[harmonic transition-state theory on rev-vdW-DF2] surface dissociation step SiI2OCH(CH3)2* + * → SiIOCH(CH3)2* + I* on Si/Ti-terminated Ti5Si3(0001) (remark: this method missed its lab check on barriers; the program warned about an electronic state; the barrier may be far too high, as the path may not begin at the reactant's lowest pose): log10 of the forward rate constant in s⁻¹ (200 °C) = 6.4, log10 of the forward rate constant in s⁻¹ (300 °C) = 7.4, log10 of the forward rate constant in s⁻¹ (400 °C) = 8.2, log10 of the backward rate constant in s⁻¹ (300 °C, per site at unit coverages) = -4.7
[r²SCAN+rVV10] clean GaAs(001)-c(4×4)α surface, reaction CCl4(g) → CCl3* + Cl* (dissociative adsorption; CCl3 goes to the As atom and Cl to the Ga atom) at the two atoms of one dimer (bare Ga and bare As), dimer located midway along its block, lateral cell area 1.28 nm²: length of the new C-As bond in the product = 2.03 Å, length of the new Cl-Ga bond in the product = 2.16 Å
[LAK with a full core hole on r²SCAN geometries] amorphous gallium zinc oxide with an atomic Ga:Zn ratio of 1:5, O atom (neighbours Ga at 1.85 Å (which has 4 O), Zn at 1.93 Å (4 O), Zn at 1.96 Å (4 O); 3.1 Å from the defect) at an O vacancy (charge 0; the missing O was bonded to 4 Zn; nearest metals Zn at 1.6 Å, Zn at 1.7 Å, Zn at 1.9 Å, Zn at 2.4 Å and Zn at 3.1 Å) (remark: such values missed their lab check; a learned potential made the glass): shift of the onset of the O K-edge absorption (relative to the same atom without the defect) = -0.14 eV, shift of the centroid of the O K-edge absorption (relative to the same atom without the defect) = 0.23 eV
[r²SCAN-D4/SMD//B3LYP-D4] Mo–N bond cleavage in MoO2(OH)-NHMoO2OH (a cluster model of the oxidized molybdenum nitride surface) by F⁻ in aqueous solution, 3 additional explicit water molecules, 1 M etchant, pathway in which the metal first binds the incoming group (remark: this method missed its lab check; the metal has fewer neighbors than in many solids, so may react far more easily than its film; the metal may hold too few waters; ωB97M-V's barriers on metals are below measured ones; forms with a further bridge, which can be much lower, were left out): Gibbs energy barrier at 25 °C (largest rise from the reactants or any minimum reached first) = 16.0 kJ/mol, log10 of the Eyring rate per bond in s⁻¹ (25 °C, 1 mol/L of etchant) = 10.0
[r²SCAN+rVV10] orthorhombic (Pca2_1) Hf0.5Zr0.5O2(001) ferroelectric capacitor with N-terminated TiN(111) electrodes at zero bias, 8 cation planes thick, ordered alloy, rock-salt TiN strained to fit the film, abrupt single-domain model, polarization counted from cubic fluorite, with 1/2 O added for each outermost cation at its top interface, polarized toward the top interface, at the interface that the polarization points away from (remark: not checked against measurements; an electrode reconstructed): areal density of contacts from the film's Zr to the electrode's Ti = 5.0 per nm², shortest length of contacts from the film's Zr to the electrode's Ti = 3.28 Å, mean length of contacts from the film's Zr to the electrode's Ti = 3.64 Å
[r²SCAN+rVV10] amorphous phase of Sc2O3, one triplet O2 molecule, bottleneck of one cell, d(center–nearest atom) = 1.96 Å in the unperturbed host, guest–host d_min = 2.02 Å for O···O (remark: not checked against measurements; a learned potential made the glass; bonds of the glass change; the search can miss sites where the gas takes an electron or reacts; for the intact gas, which may also react with the glass; the gas is partly an ion, which semilocal DFT favours; some of the gas's spin passes to the glass; a lower path may be missing): barrier to permeation (highest point of the easiest path through the glass, relative to the free gas) = 4.14 eV, barrier to diffusion (highest point of the easiest path through the glass, relative to the lowest site) = 2.82 eV, zero-point correction to the barrier to permeation = 0.06 eV
[r²SCAN molecular dynamics] fluorinated monoclinic HfO2(-111), with 18.3 F per nm², after adding 6.1 HF per nm², one impact of a neutral 25 eV Ar atom, incident along the normal, on a line that passes 1.12 Å from H 2.2 Å below the top and 0.58 Å from O 2.9 Å below the top, slab at 0 K (remark: the total energy wasn't well conserved; one trajectory, not a mean): kinetic energy of the atoms that stay (at the run's end, after 375 fs) = 6.78 eV, gain in potential energy (at the run's end, after 375 fs) = 7.60 eV, energy carried off by the damping that stands for the surrounding solid (at the run's end, after 375 fs) = 9.94 eV
[G0W0@ωB97X-D3(BJ)//ωB97X-D3(BJ)] gaseous Sn(NHMe)4, name: tetrakis(methylamido)tin: binding energy of occupied level 1 (counted from the highest, with levels of like energy grouped) = 8.5 eV
[PBEsol on rescaled r²SCAN geometries] Re (space group No. 194), unsupported (10-11) film with a thickness of 1.05 nm, made, thickness 10 atomic layers, two Re-terminated surfaces, each cut 0.35 Å above the underlying layer, T = 300 K, I ∥ [1-210] (remark: not checked against measurements): ballistic conductance per width (Fermi level shifted by -0.2 eV) = 16.2 G₀/nm, ballistic conductance per width (Fermi level shifted by -0.1 eV) = 16.1 G₀/nm, ballistic conductance per width (Fermi level shifted by +0.1 eV) = 15.4 G₀/nm, ballistic conductance per width (Fermi level shifted by +0.2 eV) = 16.7 G₀/nm
[harmonic transition-state theory on r²SCAN+rVV10//rev-vdW-DF2] Cl loss from Nb(CH3)3Cl2* to give Nb(CH3)3Cl* and Cl* on the Si-terminated (10-12) facet of NbSi2 already carrying 13.7 Si adatoms per nm², lateral cell area: 1.53 nm² (remark: the same calculation in rev-vdW-DF2 missed its lab check on clean surfaces' barriers; an adsorbed state may be short-lived; a ligand has nearly left the adsorbed molecule; the layer has a lower arrangement that the search missed; the barrier may be too high, as the path starts above the reactants' lowest state; may be too fast, as any rise to the separated fragments isn't counted): log10 of the forward rate constant in s⁻¹ (200 °C) = 2.5, log10 of the forward rate constant in s⁻¹ (300 °C) = 4.1, log10 of the forward rate constant in s⁻¹ (400 °C) = 5.2
[r²SCAN+rVV10] MoS2 (space group No. 194), 2H phase, sheared along [-12-10] on (10-10), remaining stresses zero (remark: not checked against measurements; approximate; only a few wavevectors were tested): true stress at the first instability (an elastic one) = 9.98 GPa, engineering shear strain at the first instability = 14.5 %
[harmonic transition-state theory on rev-vdW-DF2] surface reaction AlH(CH3)2Cl* + RuCl3* ⟶ Ru(CH3)Cl3* + AlH(CH3)Cl* on the Al/Ru-terminated RuAl(110) slab (remark: this method missed its lab check on barriers; only an estimate, as no saddle converged): log10 of the forward rate constant in s⁻¹ (200 °C, per site at unit coverages) = 9.9, log10 of the forward rate constant in s⁻¹ (300 °C, per site at unit coverages) = 10.4, log10 of the forward rate constant in s⁻¹ (400 °C, per site at unit coverages) = 10.8, log10 of the backward rate constant in s⁻¹ (300 °C, per site at unit coverages) = 0.4